Simulation summary

BN [F-43m], B on N's site, charge -1, spin 1/2, about C3v symmetry, nucleus: B with 4 N at 1.56 to 1.57 Å, 4.02 Å from the atom with the most spin, mean of 3 alike by DD-PBE0 on HSE06 geometries → isotropic ¹¹B hyperfine coupling a 9.69 MHz, axial ¹¹B hyperfine coupling b (A∥ = a + 2b) 1.59 MHz, quadrupole coupling eQVzz/h of ¹¹B -0.08 MHz, net spin on the atom (in its Voronoi cell) 0.011 electrons